Calculated properties

Li2AgP [P63/mmc] by DFT (r2SCAN) → bulk modulus 55 GPa
Fe(C₄H₈O₂)Cl₂·2H₂O [P2₁/c], (001) face by r2SCAN+rVV10 → surface energy 0.27 J/m²